Calculated properties

| crystal | symmetry | case | theory | remark | result |
|---|---|---|---|---|---|
| BaIn2Se4 | Fddd | Tm on In's site, site 32h at 0.09 0.3 0.25, in the growth that favours it most | r2SCAN+rVV10 with HSE06 band edges | - | formation energy with Fermi level in mid gap 0.94 eV |
| Y4Rh9Ge5 | R-3m | (10-11) surface, ending in half a plane of Rh over Y, Rh and Y | r²SCAN | - | work function 3.6 eV |
| Bi$_{2}$MgO$_{4}$ (bismuth magnesium oxide) | C2/m, monoclinic | (20-1) face, outermost layer Bi, subsurface O | r²SCAN | - | tensile surface stress averaged over directions -0.4 N/m |
| monoclinic gallia | - | C–C complex (C$_{\mathrm{O}}$–C$_{\mathrm{O}}$) | HSE06 | shallow levels aren't counted | lowest stable charge -2 e |